With optB88-vdW, we obtain for ZrZnSn2 (space group P4/mmm) (on the lattice of ZrZnAl2) a density of states within about 0.2 eV of the Fermi level of 0.461 states/eV per atom and a mean Fermi velocity of 6.991 10⁵ m/s.
Calculations on BaBi2In2S10Sr3 (space group Cm, no. 8) with PET-OMat-S+D3(BJ) (machine-learned potential) yield a shear modulus (Hill average) of 24.08 GPa, a Young's modulus (Hill average) of 61.50 GPa, a highest zone-centre vibration of the computed cell of 348.1 cm⁻¹, an energy of mixing from Ba2BiInS5 and Sr2BiInS5 in the Cmc21 structure of 1.262 meV/atom, a Poisson's ratio (Hill average) of 0.277 and a longitudinal speed of sound in a polycrystal of 3.947 km/s.